[HSE06 ΔSCF] SiO₂ (nitrided) on SiC (4H polytype, polar planes), O atom (bonded to 1 C at 1.43 Å and 1 Si at 1.62 Å with an angle of 137°; 2.6 Å from the defect's centre; 0.6 Å into the amorphous SiO2 from the interface at the C face (000-1) of 4H-SiC) at interstitial H (charge +1; 0.1 Å into the amorphous SiO2 from the interface at the C face (000-1) of 4H-SiC) in a stack (remark: atoms' shifts narrowly missed their lab check; one small model of the interface): core-level O 1s binding-energy shift (relative to the mean line inside the amorphous SiO2 without the defect) = 0.27 eV
[DFT-PBEsol] polar orthorhombic (Pca21) HfO2 with Sc on 3.12% of the cation sites and V on 3.12% of the cation sites, stress-free, one quasi-random Hf30ScVO64 cell (remark: not checked against measurements): Hill bulk modulus = 197 GPa, Hill shear modulus = 104 GPa
[transition-state theory on r2SCAN+rVV10] a-SiOₓ (x = 1.75, Si₄₀O₇₀ model), reaction Si-O + HBr → Si-Br + H-O of one molecule with one Si-O bond, one reaction site chosen for its low-lying saddle point, scissile bond 1.63 Å, target Si with a first shell of 3 O and 1 Si, leaving O shared by 2 Si at an angle of 129° (remark: not checked against measurements; the glass is a bond-switching model; the highest of 2 saddles; rough, as the saddle's unstable mode wasn't resolved; no tunnelling or back reaction): log10 of the prefactor in s⁻¹ (including the zero-point term, 900 °C) = 10.5
[PBEsol ΔSCF on r2SCAN+rVV10 geometries] hydroxylated β-Ga₂O₃(010) (5.8 terminal OH/nm², 5.8 bridging OH/nm²), Ga atom (in C4H10GaO3; bonded to 2 C, and to 2 O of the surface) of the adsorbed product of the step O-GaEt2* + O3 → O-GaEt(CH2CH2-OOOH)* (earlier: GaEt3 binds at O-H and loses Et as C2H6), at a coverage of 0.73/nm² (remark: not checked against measurements; the product may have lower forms): core-level Ga 2p3/2 binding-energy shift (relative to Ga bonded to 3 C in gaseous GaEt3) = -0.81 eV
[rev-vdW-DF2] CH3O adsorbed on Ir(211) precovered with 9.1 CO per nm², 1.09 nm² cell (remark: this method missed its lab check on clean surfaces): formation energy (against CH4(g), H2O(g) and H2(g)) = 1.43 eV, change in adsorption energy from the clean surface (positive if weaker) = 1.18 eV
[harmonic transition-state theory on optB88-vdW//rev-vdW-DF2] RhCl(PF₃)* fragmentation step giving RhCl* + PF₃* on an Rh(100) slab (remark: the same calculation in rev-vdW-DF2 missed its lab check on barriers; an earlier saddle may be higher): log10 of the forward rate constant in s⁻¹ (200 °C) = 11.0, log10 of the forward rate constant in s⁻¹ (300 °C) = 11.2, log10 of the forward rate constant in s⁻¹ (400 °C) = 11.4, log10 of the backward rate constant in s⁻¹ (300 °C, per site at unit coverages) = 9.9
[r2SCAN on HSE06 geometries] polar orthorhombic hafnium(IV) oxide (space group Pca2₁, No. 29), H–La defect pair (Hᵢ–La_Hf), charge -1, spin 1/2, about C1 symmetry, nucleus: H with 1 O at 1.61 Å, 2 Hf at 2.21 to 2.48 Å and 1 La at 2.34 Å, part of the defect and with the most spin (remark: this charge is never the stable one; the electron may be partly the host's own): isotropic ¹H hyperfine coupling a = 904 MHz, axial ¹H hyperfine coupling b (A∥ = a + 2b) = 5.37 MHz, net spin on the atom (in its Voronoi cell) = 0.495 electrons
[rev-vdW-DF2] the reaction N2* → 2 N* on Al-terminated NiAl(100) (remark: not checked against measurements): reaction energy (each species adsorbed separately) = -2.02 eV
[HSE06-D3(BJ)//r2SCAN+rVV10] β-Si3N4(0001) with 6.0 NH2 and 6.0 NH per nm², etch step (*N)SiF3 + HF(g) + H2O(g) → *NH + H2O(g) + SiF4(g) (HF breaking the last Si-N back bond, with H2O as the proton's relay; once the site has reacted with 2 HF; the site also has a dative bond), 1.50 nm² cell (remark: not checked against measurements; the reference surface relaxed to a lower form): reaction energy (from the separated reactants to the separated products) = -0.46 eV, reaction energy (from the separated reactants to the adsorbed products, before desorption) = -1.85 eV, desorption energy of both gaseous products = 1.39 eV
[r2SCAN-D4//ωB97X-D3(BJ)] gas-phase abstraction Co(acac)2 + CH3 → Co(CH3C(O)CHC(CH2)O)(acac) + CH4, acac: acetylacetonate (remark: the same calculation in ωB97M-V missed its lab check on transition metals' reaction enthalpies): reaction enthalpy at 298 K = -52.9 kJ/mol
[rev-vdW-DF2] bare Cu(111), band of the symmetric Mo-C stretch of C bonded to Mo and O (mixed with the skeletal bend at C bonded to Mo and O; one mode per cell) at the reacting site after the step Mo(CO)6 → Mo(CO)5* + CO*, 0.9 nm² cell (remark: not checked against measurements; the product may have lower forms): infrared intensity (per cell, field normal to the surface) = 2.0 km/mol
[HISS] In vacancy in the interfacial region of pseudomorphic In₀.₅Ga₀.₅As on InP(001), depth 5.1 Å in In₀.₅Ga₀.₅As from interface 1, 4 As nearest neighbours (remark: one site in one model; a metastable level in HSE06; the defect moves or rebonds away from this site; the same calculation in HSE06 missed its lab check): transition level above valence band of In0.5Ga0.5As (+3/+2) = 0.45 eV, transition level above valence band of In0.5Ga0.5As (0/-1) = 0.24 eV
[hybrid DFT (HSE06)] wurtzite GaN (space group P63mc), Fe on Ga's site next to interstitial Be, in its lowest form at each charge (remark: not checked against measurements): relaxation volume (charge +2, Fermi level at the valence band top) = 7.9 Å³, relaxation volume (charge +2, Fermi level at the conduction band bottom) = 20.1 Å³, slope of the formation energy with tensile biaxial strain in the (001) plane (charge +2, Fermi level at the valence band top) = -150 meV/%, slope of the formation energy with tensile strain under uniaxial stress along [100] (charge +2, Fermi level at the valence band top, minimum over orientations) = -55 meV/%, slope of the formation energy with tensile strain under uniaxial stress along [100] (charge +2, Fermi level at the valence band top, maximum over orientations) = -42 meV/%
[B3LYP-D4/C-PCM] TS1 for Cd–S cleavage by HBr in the CdS cluster model Cd(OH)(H₂O)₂-SH in aqueous solution, 3 further explicit waters, etchant at 1 mol/L, its parts already together, a path on which the metal first binds the new group; at this point: Cd-Br forms: Cd-S distance (bond to the leaving group) = 2.491 Å, magnitude of the imaginary frequency = 50 cm-1, Cd-Br distance (forming bond) = 3.225 Å, angle between the forming bond and the bond to the leaving group = 178 degrees
[optB86b-vdW on r2SCAN geometries] NbAl3 (space group I4/mmm), Os on Nb's site (remark: not checked against measurements): solution energy (against bulk Os and bulk Nb) = 1.34 eV
[rev-vdW-DF2//r2SCAN+rVV10] bixbyite-structure In₂O₃(111) surface hydroxylated with 3.4 bridge-bonded OH per nm², reaction O-H* + Ti(OiPr)4 → O-Ti(OiPr)3* + iPrOH (first ligand exchange), surface supercell of 1.78 nm² (remark: r2SCAN+rVV10 missed its lab check on barriers; a more strongly bound state lies off this path): activation barrier (from the adsorbed state) = 0.42 eV